Computed values

* Al₈As₄GaInP₆ (Pm), (001) plane strained biaxially by +1.5%: r2SCAN50 computed smallest direct gap 4.250 eV
* C₆H₁₇SbN₂O₅ (P-1), same cell size and shape as C₆H₁₇AsN₂O₅: rVV10 computed smallest direct gap 2.311 eV
* antiperovskite HLi₃Se, ε_biax = +1% in the (111) plane, all other strains zero: DFT-HSE06 computed smallest direct gap 4.966 eV, energy relative to the unstrained cell 0.778 meV/atom, mean in-plane stress, positive in tension 1.143 GPa
* Mg₂N₃Ta (C2/c), uniaxially strained by +1.5% along [010], zero transverse strain: DFT-HSE06 computed smallest direct gap 3.466 eV, hole mass (harmonic mean over directions) 0.593 m_e, energy relative to the unstrained cell 1.656 meV/atom, uniaxial stress, positive in tension 3.080 GPa
* C3H3BrN2O3 (P21/m), +1% biaxial strain in the (001) plane: HSE06+D3 computed smallest direct gap 4.341 eV, energy relative to the unstrained cell -0.149 meV/atom, mean in-plane stress, positive in tension 0.150 GPa
* Al₃B₃N₃P₂Sb (P31m), (0001) plane strained biaxially by +0.75%: DD-r2SCANH computed smallest direct gap 1.434 eV, median energy of the optical transitions 6.547 eV
* Cs₂FH₄In (P4/mmm): vdW-DF3-opt1 computed smallest direct gap 1.360 eV
* C₆H₈O₄ (P1), under an applied pressure of 4 GPa: HSE06+D3(BJ) computed smallest direct gap 4.862 eV